Calculated properties

ωB97M-V/SMD//B3LYP-D4 with no outer waters gives the aqueous species La(NO3)(OH)(H2O)6⁺ (distorted dodecahedral, singlet, ligand bound by 1 O; ligand, in any protonation state: nitrate) a Wiberg bond order from La to the ligand's O of 0.26, a Wiberg bond order from La to hydroxide of 0.54, a lowest Wiberg bond order from La to water of 0.19 and a highest Wiberg bond order from La to water of 0.25.